Computed values

r2SCAN+rVV10 run on a shorted capacitor of tetragonal (P4mm) BaTiO3 (001) between Ni-ended NiAl(001) electrodes, 17 cation planes thick, ending in BaO, CsCl-type NiAl strained to fit the film, abrupt single-domain model, at the interface that the polarization points toward (remark: not checked against measurements) finished: number of contacts per unit area between film Ba and electrode Ni atoms = 31.8 per nm², d_min(Ba_film–Ni_electrode) = 2.94 angstrom, average Ba(film)–Ni(electrode) contact distance = 3.76 angstrom